Calculated properties

gaseous OsO⁺, sextet, cation of: osmium monoxide by B2GP-PLYP-D3(BJ)//ωB97X-D3(BJ) (remark: the doublet is spin-contaminated, so the true gap may differ much; a ground state's spin is unsure) => electronic energy difference, doublet minus sextet 0.32 eV
gaseous CoCl2(NH2)⁺, sextet, cation of: amidodichlorocobalt by r2SCAN-D4//ωB97X-D3(BJ) (remark: the doublet is spin-contaminated, so the true gap may differ much) => electronic energy difference, doublet minus sextet 0.91 eV
gaseous Mo(PF3)2⁺, sextet, cation of: bis(trifluorophosphine)molybdenum by ωB97M-V//ωB97X-D3(BJ) (remark: the doublet is spin-contaminated, so the true gap may differ much; a ground state's spin is unsure) => electronic energy difference, doublet minus sextet 0.64 eV
gaseous Mo(PMe3)2⁻, sextet, anion of: bis(trimethylphosphine)molybdenum by B2GP-PLYP-D3(BJ)//ωB97X-D3(BJ) (remark: the doublet is spin-contaminated, so the true gap may differ much; a ground state's spin is unsure; more diffuse functions might bind the anion more; the ion is at best metastable) => electronic energy difference, doublet minus sextet 0.58 eV
gaseous Mo(MeCp), name: (methylcyclopentadienyl)molybdenum by r2SCAN-D4//ωB97X-D3(BJ) => electronic energy difference, doublet minus sextet 0.41 eV, relative electronic energy of the quartet state (sextet = 0) 0.24 eV
gaseous Mo(iPrCp)H⁻, sextet, anion of: hydrido(isopropylcyclopentadienyl)molybdenum by ωB97M-V//ωB97X-D3(BJ) (remark: a ground state's spin is unsure) => electronic energy difference, doublet minus sextet 0.14 eV, relative electronic energy of the quartet state (sextet = 0) 0.38 eV
gaseous ReF2, name: rhenium difluoride by ωB97M-V//ωB97X-D3(BJ) (remark: the doublet is spin-contaminated, so the true gap may differ much) => electronic energy difference, doublet minus sextet 0.49 eV
gaseous MoCp, name: (cyclopentadienyl)molybdenum by ωB97M-V//ωB97X-D3(BJ) => electronic energy difference, doublet minus sextet 0.22 eV, relative electronic energy of the quartet state (sextet = 0) 0.32 eV